Computed values

hydrolysis of the Si-Si bond in SiH2(SiH3)-SiH3 (a cluster model of silicon) in aqueous solution, direct mechanism in pure water, no adduct, 4 extra explicit H2O by DLPNO-CCSD(T)/CBS//B3LYP-D4 plus ωB97M-V/SMD solvation (remark: this method missed its lab check) -> Gibbs energy of the reactant complex relative to the separated reactants (25 °C) 29.6 kJ/mol, Gibbs energy of the transition state relative to the separated reactants (Si-O forms, Si-Si breaks and 4 H transfers, 25 °C) 148.8 kJ/mol, Gibbs energy of the product complex relative to the separated reactants (25 °C) -33.9 kJ/mol
ordered Hf0.5Zr0.5O2 (No. 7), yttrium-aluminum pair (YHf–AlZr), polar orthorhombic phase, Hf and Zr in alternate (001) planes, charge -1, spin 1/2, about C1 symmetry, nucleus: Al with 6 O at 1.92 to 2.01 Å, part of the defect, 1.92 Å from the atom with the most spin by PBEsol on HSE06 geometries (remark: this charge is never the stable one; the isotropic part lacks core polarization) -> isotropic ²⁷Al hyperfine coupling a -23.5 MHz, axial ²⁷Al hyperfine coupling b (A∥ = a + 2b) 0.82 MHz
α-cristobalite SiO2(101) with a single-silanol density of 4.9 nm⁻², reaction O-Zr(NEtMe)3* + H2O + H2O → O-Zr(NEtMe)2(OH)* + HNEtMe + H2O (co-reactant's ligand exchange; following O-H* + Zr(NEtMe)4 → O-Zr(NEtMe)3* + HNEtMe; the grafted Zr is bonded to one O and one OH of the surface), in-plane supercell area of 1.63 nm² by r²SCAN+rVV10 (remark: not checked against measurements) -> co-adsorption energy of both molecules before reaction (negative if bound) -1.37 eV, reaction energy (from the separated reactants to the separated products, at the best site found) -0.62 eV
amorphous In-Ga-Zn oxide (In:Ga:Zn = 2:1:3), Zn atom (bonded to 4 O; to 5 O without the defect; 2.37 Å from the defect) at an O vacancy (charge 0; the missing O was bonded to 2 In and 1 Zn; nearest metals In at 1.7 Å, In at 2.2 Å, Zn at 2.4 Å, In at 3.0 Å and In at 3.1 Å) by r²SCAN (remark: not checked against measurements; a learned potential made the glass; with the core hole its sign may differ) -> initial-state Zn 1s binding-energy shift (relative to its element's mean in the defect-free film) 0.25 eV, initial-state Zn 1s binding-energy shift (relative to the same atom without the defect) 0.69 eV
tetragonal ordered Mg0.5Zn0.5Se (No. 115), ruthenium at an interstitial site (Ru_i), chemically ordered alloy by r²SCAN+rVV10 with HSE06 band edges (remark: a lower state may be missing; a charge may not be stable) -> lowest stable charge -1 e
glassy Nb2O5, reaction Nb-O + NH3 → Nb-NH2 + H-O of one molecule with one Nb-O bond, lowest value found among bonds of this type by PBE0-D3(BJ) on r²SCAN+rVV10 geometries (remark: barely checked against measurements; a learned potential made the glass; probably about 0.2 eV too low, to judge by coupled cluster on molecules; the search is unsure in glasses with a metal) -> transition-state energy (relative to the free gas and the empty glass) -0.19 eV
isolated Al adatom on Ru(0001) under 1.5% biaxial compressive strain by r²SCAN+rVV10 (remark: the program warned about an electronic state) -> distance to the nearest Ru atom (at the easiest hop's saddle) 2.39 Å, height above the clean surface's outermost atom (at the easiest hop's saddle) 1.93 Å, Bader charge (at the easiest hop's saddle) 1.10 e, magnitude of its Hirshfeld spin moment (at the easiest hop's saddle) 0.00 μB
C-doped m-ZrO2 (P21/c), 3.12% of anion sites substituted, with 3.12% compensating O vacancies, Zr32C2O60 periodic cell, no epitaxial constraint, relaxed lattice by r²SCAN+rVV10 (remark: not checked against measurements) -> mean optical permittivity 5.12